Task: estimate the r²SCAN+U result for the (0 0 1) surface plane of Ga2CrMoO6 in C2/c (outermost layer 3 O, subsurface Ga, from the bulk band edges).
Answer: ionization potential (IP) 5.81 eV